formula; symmetry; theory; result
Y5GaS4; I4/m; phonons alone in r2SCAN, at 300 K; electron mean free path λ at 300 K (r2SCAN) 8.7 nm
LuZrSb; I4/mmm, No. 139; r2SCAN meta-GGA; enthalpy of formation -0.8 eV atom⁻¹
Na₃LiWO₅; P1̄, No. 2; r2SCAN meta-GGA; calculated band gap 4.0 eV
Mn₅Ga₂Si; I4/mmm, No. 139; r2SCAN meta-GGA; bulk elastic modulus 127 GPa